DFT results

PBEsol ΔSCF on r2SCAN+rVV10 geometries run on chlorinated rutile TiO2(110), with 2.6 terminal Cl and 2.6 bridging Cl per nm², C atom (bonded to 2 H, C and S) of intact adsorbed EtSH, coverage = 0.87/nm2 (remark: not checked against measurements) finished: C 1s BE shift from C bonded to 2 H, C and S in gaseous EtSH = -0.47 eV
r2SCAN ΔSCF on r2SCAN+rVV10 geometries run on α-cristobalite SiO2(101) with OSiMe3 and OH coverages of 2.4 and 2.4 nm⁻², C atom (in a molecule with no bond to the surface; bonded to 3 H and O; C-O 1.39 Å; one of 3 alike) of intact adsorbed Hf(OMe)4, coverage = 0.61/nm2 (remark: not checked against measurements; one of several forms of this termination) finished: C 1s binding energy shift relative to C bonded to 3 H and O in gas-phase Hf(OMe)4 = -0.45 eV, initial-state part of the C 1s shift (relative to C bonded to 3 H and O in gaseous Hf(OMe)4) = 0.26 eV, final-state (screening) part of the C 1s shift (relative to C bonded to 3 H and O in gaseous Hf(OMe)4) = -0.71 eV
PBEsol ΔSCF on r2SCAN+rVV10 geometries run on a-Al2O3 with OH coverage of 7.2 nm⁻², C atom (bonded to H and 2 C; one of 4 alike) of intact adsorbed benzotriazole, coverage = 0.90/nm2 (remark: not checked against measurements; one small patch, and a learned potential made the glass; the surface is metastable, as it has a lower form) finished: core-level C 1s binding-energy shift (relative to C bonded to H and 2 C in gaseous benzotriazole, a mean over 4 such atoms) = -0.09 eV
PBEsol ΔSCF on r2SCAN+rVV10 geometries run on hydroxylated (-111) surface of monoclinic HfO2 with 2.3 terminal and 2.3 bridging OH groups per nm², C atom (bonded to 3 H and N; one of 8 alike) of intact adsorbed Zr(NMe2)4, coverage = 0.76/nm2 (remark: not checked against measurements; at best metastable, as a reacted form is lower) finished: C 1s core-level binding-energy shift relative to C bonded to 3 H and N in gaseous Zr(NMe2)4, averaged over 8 such atoms = -0.83 eV
RPBE ΔSCF on r2SCAN+rVV10 geometries run on bare Ru(0001), C atom (bonded to 3 H and Si; one of 3 alike) of intact adsorbed SiMe3(NEt2), coverage 0.99 per nm² (remark: not checked against measurements; the hole is probably overscreened in this small cell; a charge-transfer final state, so the main line may lie higher) finished: core-level C 1s binding-energy shift (relative to C bonded to 3 H and Si in gaseous SiMe3(NEt2), after adding the adsorbate-free surface's work function) = 0.34 eV
r2SCAN ΔSCF on r2SCAN+rVV10 geometries run on Mo(110), with half a layer of O in threefold hollows (2×1), C atom (bonded to 3 H and N; one of 8 alike) of intact adsorbed Zr(NMe2)4, coverage 0.89 per nm² (remark: not checked against measurements; partly dissociated, with a bond stretched by over 18%) finished: core-level C 1s binding-energy shift (relative to C bonded to 3 H and N in gaseous Zr(NMe2)4, a mean over 8 such atoms, after adding the adsorbate-free surface's work function) = -0.53 eV, initial-state part of the C 1s shift (relative to C bonded to 3 H and N in gaseous Zr(NMe2)4, a mean over 8 such atoms, after adding the adsorbate-free surface's work function) = 1.45 eV, final-state (screening) part of the C 1s shift (relative to C bonded to 3 H and N in gaseous Zr(NMe2)4, a mean over 8 such atoms, after adding the adsorbate-free surface's work function) = -1.98 eV